Calculated properties

Compound, Symmetry, System, Method, Remark, Result
CH2C(N)NH2 adsorbed on Ni/Si-terminated NiSi(111), -, -, rev-vdW-DF2, -, net QTAIM charge on the adsorbate -1.30 e; ΔΦ upon adsorption (1 adsorbate per 1.16 nm²) -0.78 eV; maximum harmonic vibrational wavenumber of the adsorbate 3579 1/cm
nickel monoaluminide, #221, vanadium at the Al position, r²SCAN, -, defect relaxation volume (216-site supercell) 1.0 Å^3; minimum interatomic distance between the defect atom and Ni 2.44 Å; net atomic charge of the V defect atom from Bader analysis 1.08 e
the gas-phase reaction AlH(CH3)2 → AlH(CH2) + CH4, -, -, transition-state theory on CCSD(T)//PBE0-D3(BJ) with Lindemann falloff, the same calculation in ωB97M-V missed its lab check on main-group rates, log10 k (s⁻¹) at 300 °C in 100 Pa N2 -16.7
low-cristobalite SiO2 (101) facet terminated by single silanols at 4.9/nm², -, "C atom (in C6H14NSi; bonded to 2 H and 2 C; one of 2 alike) of the adsorbed product of the step O-H* + SiMe3(NC4H8) → O-SiMe2(NC4H8)* + CH4, areal coverage of 0.61 per square nanometer", r2SCAN+rVV10, the product may have lower forms, carbon–hydrogen bond length 1.09 Å; min. C-C bond distance 1.53 Å; maximum bond distance r_max(C–C) 1.55 Å; height above the topmost non-hydrogen atom of the adsorbate-free surface 1.8 Å
amorphous SiBCN with 8% H (modelled as Si28B24N54C8H10), -, "reaction Si-C + H2O → Si-OH + H-C of one molecule with one Si-C bond, at one 1.93 Å bond picked for a low transition state, with the attacked Si bonded to 3 N and 1 C, and the leaving C to 2 B and 2 Si at angles of 95°, 112° and 129° to the bond", transition-state theory on r2SCAN+rVV10, not checked against measurements; the glass is a bond-switching model; other bonds change too; this glass's gap and easiest reactions may be those of defects; may be several orders of magnitude too high; a higher saddle may lie on the way; no tunnelling or back reaction, "log10 of the first-order rate constant in s⁻¹ at 25 °C for a molecule adjacent to the bond 6.1; log₁₀ of the pseudo-first-order rate constant per bond in s⁻¹, in equilibrium with gas at 1 bar and 25 °C 6.1"
bare TiN(100), -, "reaction HfCl4 → HfCl3* + Cl* at a full inhibitor layer of bis(dimethylamino)dimethylsilane (bound by SiMe2(NMe2)2 → SiC4H12N* + C2H6N*; 1.1 per nm²), 1.78 nm² cell", rev-vdW-DF2//r2SCAN+rVV10, not checked against measurements, "ETS relative to the separated reactants -1.90 eV; transition-state destabilization by the inhibitor (positive if raised), inhibited minus uninhibited surface at their respective best sites -0.23 eV"
third saddle point along the reaction coordinate for Si–Ge cleavage by H2F3⁻ in water (SiGe modeled as a Si(GeH3)(OH)2-GeH3 cluster), -, "3 further explicit waters, etchant at 1 mol/L, associative path; at this point: Si-Ge breaks", B3LYP-D4/C-PCM, -, Si–Ge distance to the leaving group 3.208 Å; imaginary frequency magnitude 35 1/cm
O vacancy near the SiO2/4H-SiC(11-20) interface, -, "interface 1, depth 3.9 Å into a-SiO2, 2 silicon neighbors", HSE06, one site in one model; this method missed its lab check, "Fermi-contact term A_iso for Si-29, atom of highest spin density, q = +1 -1238.1 MHz"
amorphous In-Ga-Zn-O (In:Ga:Zn = 1:3:6), -, "In atom (neighbours O at 2.07, 2.07, 2.12, 2.13 and 2.20 Å; nearest metal Zn at 3.18 Å; 5.12 Å from the defect) at an O vacancy (charge +1; the missing O was bonded to 2 Ga and 1 Zn; nearest metals Ga at 1.1 Å, Ga at 2.1 Å, Zn at 2.4 Å, Zn at 3.1 Å and Zn at 3.6 Å)", LAK on r2SCAN geometries, a learned potential made the glass; this form is never the stable one in HSE06, atomic s spin population ρs in the PAW sphere 0.001 electrons; p-orbital spin population in the atom's PAW sphere 0.001 electrons; nd↑ − nd↓ in the atom's PAW sphere 0.001 electrons
"Si–Cl hydrolysis of SiCl2(OH)-Cl (aqueous, HF-assisted)", -, "3 additional explicit water molecules, 1 M etchant, associative mechanism", PBE0-D3(BJ)/SMD//B3LYP-D4, this method missed its lab check, Gibbs free energy of the product complex relative to the separated reactants at 25 °C -21.9 kJ mol⁻¹
"bare, unpassivated amorphous InGaZnO4", -, "intact adsorbed HfCp(NMe2)3, areal coverage of 0.86 per square nanometer", r2SCAN on r2SCAN+rVV10 geometries, "one small patch, and a learned potential made the glass", vacuum-level shift upon adsorption (vs. the adsorbate-free surface) -1.33 eV
TiI4 adsorbate on Al-terminated γ-TiAl (110), -, -, rev-vdW-DF2, "this method missed its lab check on binding energies; an adsorbed state has a lower form, perhaps behind a barrier", Gibbs free energy change on adsorption (harmonic) at 200 °C and 10 Pa 0.32 eV; Gibbs free energy change on adsorption (harmonic) at 300 °C and 10 Pa 0.58 eV; Gibbs free energy change on adsorption (harmonic) at 400 °C and 10 Pa 0.84 eV
α-Al2O3, R-3c, "F on O's site next to F on O's site, in its lowest form at each charge", HSE06, it may have changed its form; not checked against measurements, "defect level E(0/-2) − Ev, (001) biaxial strain of +2% 7.423 eV"
cubic indium oxide, -, "defect pair of a vacancy on the In sublattice and Zn at the In position (VIn–ZnIn), charge -1, spin 1/2, on the In site with 6 O at a mean 2.18 Å and the In site with 6 O at a mean 2.19 Å, about C1 symmetry, nucleus: O with 4 In at 2.16 to 2.26 Å, 3.62 Å from the atom with the most spin", HSE06, -, ¹⁷O HFC principal value Aii (lowest in magnitude) -1.92 MHz; principal component of A(¹⁷O) with the second-largest magnitude -2.17 MHz; ¹⁷O HFC principal value Aii (greatest in magnitude) -10.3 MHz; core spin-polarisation contribution to A_iso(¹⁷O) 2.05 MHz
gas-phase reaction [AlMe2(vinyl)]2 → 2 AlMe2(vinyl), -, -, a collision-limit estimate on CCSD(T)//PBE0-D3(BJ), not checked against measurements, "log10(k∞,max/s⁻¹) at 200 °C 8.4; log10(k∞,max/s⁻¹) at 300 °C 10.4; log10(k∞,max/s⁻¹) at 400 °C 11.8"
(42-63) twin boundary of WC-structured TaN, -, -, r²SCAN, not checked against measurements, ideal work of cleavage of the bulk crystal on the GB planes 6.90 J m-2